Y3Cu4Si4 in C2/m, Li substituting for Cu, 1 in 12 by PBEsol => near-Fermi-level density of states (DOS, window half-width ≈ 0.4 eV) 0.249 states/eV per atom